We ran r2SCAN on an oxygen interstitial in nickel monosilicide in Pnma, no. 62 (most stable position, O coordination: 1 Si + 3 Ni) (remark: rough, from a coarse k-mesh) and found that its trace of the relaxation volume tensor is 11.3 Å3.